First-principles data

1. Co3Ta2 (Fdd2): DFT-r2SCAN worst-axis ρ_0λ 19.0 ×10⁻¹⁶ Ω m²
2. Nb3PN (Cmcm): DFT-r2SCAN worst-axis ρ_0λ 33.8 ×10⁻¹⁶ Ω m²